wurtzite BeO (P63mc) by RPBE -> top Γ-point phonon frequency ν_max with the long-range dipole-dipole (LO-TO) correction 1050 1/cm; vs measured: zone-centre LO phonon = 1095 cm⁻¹ (wurtzite (bromellite), A1)